Relaxed structures from a DFT study of N on O's site next to Y on Hf's site in HfZrO4 (Pc)

They can include metastable forms and reference structures, such as a clean host or a free molecule. Learned potentials proposed many of the starting structures, and made any amorphous part.

A periodic cell (Hf23NO95YZr24, charge +2), relaxed in r2SCAN:
144
Lattice="-5.2808 -10.1022 5.078 -5.2348 5.0511 -10.1561 5.2962 -5.0511 -10.1561" pbc="T T T"
Zr -0.11 -1.18 -17.79
O -1.434 -4.949 -16.531
O -1.356 0.269 -16.5
O -0.696 -2.061 -16.031
Y 0.119 -3.905 -15.301
Hf -2.381 -1.145 -15.268
Hf -2.422 -6.253 -15.208
O -3.806 -5.241 -13.959
O -3.801 -0.209 -13.975
O -1.234 0.256 -13.973
O -1.219 -4.935 -13.888
O -1.64 -2.266 -13.514
O -4.54 -7.932 -13.416
O -1.907 -7.266 -13.416
O -4.456 -2.85 -13.411
Zr -2.763 -8.936 -12.704
Zr -0.154 -6.295 -12.673
Zr -5.372 -6.225 -12.686
Zr 2.637 -4.275 -12.716
Zr -2.728 -3.881 -12.694
Zr -2.782 1.203 -12.705
N 1.555 -2.461 -12.578
Zr -0.197 -0.999 -12.626
O -4.003 -10.277 -11.43
O -1.383 -9.894 -11.408
O -3.995 -5.237 -11.417
O 1.264 -5.244 -11.404
O -1.381 -4.884 -11.379
O 3.942 -4.937 -11.354
O -3.994 -0.192 -11.423
O -1.377 0.21 -11.401
O 1.922 -2.723 -11.196
O -3.34 -7.918 -10.862
O -5.959 -7.209 -10.862
O -3.3 -2.86 -10.869
O -5.954 -2.196 -10.873
O -0.675 -2.214 -10.918
O -3.342 2.208 -10.895
O -0.697 -7.262 -10.837
Hf -2.505 -11.23 -10.224
Hf -5.086 -8.902 -10.175
Hf -5.057 -3.876 -10.16
Hf 0.183 -8.967 -10.128
Hf 2.839 -6.298 -10.107
Hf -2.45 -6.249 -10.144
Hf 0.123 -3.928 -10.14
Hf -2.428 -1.19 -10.128
Hf -5.049 1.145 -10.145
O -3.896 -10.302 -8.902
O -1.224 -10.052 -8.861
O -3.816 -5.252 -8.885
O 1.435 -5.234 -8.906
O -6.446 -4.851 -8.895
O -1.186 -4.876 -8.876
O 4.065 -4.857 -8.885
O -3.803 -0.19 -8.911
O -6.447 0.178 -8.891
O -1.156 0.169 -8.885
O 0.772 -2.827 -8.488
O 0.684 -7.974 -8.316
O -4.571 -7.942 -8.328
O -7.209 -7.195 -8.334
O -1.92 -7.246 -8.332
O 3.328 -7.229 -8.337
O -4.545 -2.891 -8.341
O -7.216 -2.185 -8.345
O -1.893 -2.193 -8.346
O -4.556 2.152 -8.327
O -2.433 -12.322 -8.165
Zr -2.8 -8.907 -7.604
Zr 2.494 -8.938 -7.618
Zr -0.129 -6.255 -7.604
Zr -5.415 -6.221 -7.62
Zr -8.047 -3.874 -7.612
Zr -2.778 -3.88 -7.606
Zr 2.503 -3.854 -7.634
Zr -5.405 -1.21 -7.614
Zr -0.106 -1.177 -7.616
Zr -2.767 1.172 -7.598
Zr -0.089 -11.252 -7.524
O 1.263 -5.238 -6.362
O -3.951 -0.291 -6.398
O 1.22 -10.274 -6.314
O -4.022 -10.22 -6.277
O -1.382 -9.868 -6.318
O -9.288 -5.237 -6.327
O -4.033 -5.247 -6.335
O -6.674 -4.855 -6.339
O -1.381 -4.87 -6.348
O -1.362 0.193 -6.336
O -0.753 -12.293 -5.781
O -3.324 -7.884 -5.776
O 1.956 -7.91 -5.786
O -5.972 -7.229 -5.783
O -0.681 -7.209 -5.765
O -3.323 -2.915 -5.759
O -8.641 -2.841 -5.809
O 1.903 -2.834 -5.835
O -5.967 -2.207 -5.772
O -0.715 -2.218 -5.821
O -3.309 2.212 -5.789
Hf 0.189 -13.974 -5.062
Hf 0.22 -8.872 -5.052
Hf -7.71 -6.23 -5.075
Hf -2.445 -6.2 -5.07
Hf -5.087 -3.897 -5.068
Hf 0.191 -3.903 -5.109
Hf -2.444 -1.215 -5.133
Hf -2.403 -11.147 -5.03
Hf -5.067 -8.865 -5.019
O -3.797 -10.241 -3.774
O -1.179 -9.882 -3.803
O -3.835 -5.255 -3.795
O -9.098 -5.234 -3.823
O -6.469 -4.877 -3.805
O -1.204 -4.83 -3.815
O -3.869 -0.241 -3.817
O -1.153 0.124 -3.838
O -1.924 -12.262 -3.31
O -7.192 -7.23 -3.259
O -1.909 -7.209 -3.262
O 0.694 -2.903 -3.301
O -4.564 -7.916 -3.213
O -4.578 -2.915 -3.241
O -1.965 -2.117 -3.199
Zr -2.763 -8.881 -2.494
Zr -5.425 -6.221 -2.512
Zr -0.147 -6.211 -2.54
Zr -2.787 -3.867 -2.528
Zr -0.086 -1.245 -2.509
O -1.397 -9.905 -1.258
O -1.4 -4.867 -1.262
O -4.029 -10.287 -1.249
O -4.043 -5.248 -1.237
O -3.363 -7.906 -0.679
O -3.379 -2.89 -0.677
O -0.72 -2.231 -0.695
O -6.022 -7.218 -0.632
Hf -2.467 -11.262 -0.003
Hf -5.094 -8.918 -0.016
Hf -2.451 -6.219 0.005
O -3.843 -10.272 1.273
O -3.85 -5.26 1.288
O -4.733 -7.939 1.854
